DFT-PBEsol predicts that In5Ga2P5As2 in R3m (-0.75% biaxial strain in the (0001) plane) (remark: without LO-TO splitting) has a highest optical phonon frequency at Γ of 362 cm⁻¹.
PET-OMat-S (machine-learned potential) predicts that rhombohedral PbGe7 in R3, rhombohedral (remark: without LO-TO splitting) has a highest optical phonon frequency at Γ of 241 cm⁻¹.
SevenNet-l3i5 (machine-learned potential) gives tetragonal TiNb2Rh3 in P4/mmm, tetragonal (remark: without LO-TO splitting) a highest optical phonon frequency at Γ of 257 cm⁻¹.
DFT-r2SCAN gives tetragonal Zn2SSe in I-42d, tetragonal (remark: without LO-TO splitting) a highest optical phonon frequency at Γ of 312 cm⁻¹.
CHGNet 0.3.0 (machine-learned potential) gives B20 PtAl in P213 (-1.6% biaxial strain in the (111) plane) (remark: without LO-TO splitting) a highest optical phonon frequency at Γ of 292 cm⁻¹.
rVV10 predicts that monoclinic AgBrCl in P2_1/m, monoclinic (+1% uniaxial strain along [010]) (remark: without LO-TO splitting) has a highest optical phonon frequency at Γ of 222 cm⁻¹.
DFT-HSE06 gives orthorhombic VGe2 in Fddd, orthorhombic (remark: without LO-TO splitting) a highest optical phonon frequency at Γ of 317 cm⁻¹.
HSE06+D3(BJ) gives Sn2O3 in C2/m (-2% biaxial strain in the (001) plane) (remark: without LO-TO splitting) a highest optical phonon frequency at Γ of 709 cm⁻¹.
DFT-HSE06 gives trigonal MgYAu2Hg2 in P-3m1, trigonal (remark: without LO-TO splitting) a highest optical phonon frequency at Γ of 227 cm⁻¹.
PET-OMat-S (machine-learned potential) gives L12 ZrPt3 (remark: without LO-TO splitting) a highest optical phonon frequency at Γ of 165 cm⁻¹.
DFT-r2SCAN predicts that hexagonal Ni3In2Ge in P6/mmm, hexagonal (on the lattice of Ni3In2Sn) (remark: without LO-TO splitting) has a highest optical phonon frequency at Γ of 248 cm⁻¹.
DFT-PBEsol predicts that cubic PdCuGa2 in Fm-3m, cubic (remark: without LO-TO splitting) has a highest optical phonon frequency at Γ of 164 cm⁻¹.